{"formula": "Ba3HfSnO7", "sg": "I4mm, no. 107", "xc": "MACE-MPA-0 (machine-learned potential)", "bulk modulus K [GPa]": 118}
{"formula": "La3Pt2AuIn3", "sg": "P-62m, no. 189", "xc": "SevenNet-l3i5 (machine-learned potential)", "bulk modulus K [GPa]": 81}
{"formula": "Au4Ni", "sg": "I4/mmm", "xc": "EAM (force field)", "bulk modulus K [GPa]": 159}
{"formula": "ZrPd5Ga", "sg": "P4/mmm", "xc": "PET-OMat-S (machine-learned potential)", "bulk modulus K [GPa]": 147}
{"formula": "Ca2ScAg4Ge3", "sg": "P-4m2, no. 115", "xc": "MACE-MPA-0 (machine-learned potential)", "bulk modulus K [GPa]": 57}
{"formula": "B2AsSb", "sg": "R3m", "case": "on the lattice of B2PSb", "xc": "PBEsol", "bulk modulus K [GPa]": 158}
{"formula": "CrCu3", "sg": "Pm-3m, no. 221", "xc": "BEEF-vdW", "remark": "not the ground state", "bulk modulus K [GPa]": 103}
{"formula": "SrMg5Se6", "sg": "C2/m, no. 12", "xc": "PET-OMat-S (machine-learned potential)", "bulk modulus K [GPa]": 54}